First-principles data

h-BN monolayer (free-standing) with a four-atom hole from one N and its three neighbours, 6 rim atoms swapped for O, plus one Cl atom
functional: r2SCAN+rVV10
remark: a trap on the path costs more to leave; the atom probably desorbs more easily than it passes
ΔE_ZPE for permeation through the sheet, starting from the adsorption site: 0.02 eV